Calculations on a Si vacancy near the interface of SiO2 on Si0.75Ge0.25(001) strained to Si (0.9 Å into the Si0.75Ge0.25 from interface 1) with DFT-r2SCAN (remark: one site in one model; the defect moves or rebonds away from this site; includes a wider rearrangement of the stack; the same calculation in HSE06 missed its lab check) yield a 0/-1 trap level above the Si0.75Ge0.25 valence band edge of 0.45 eV.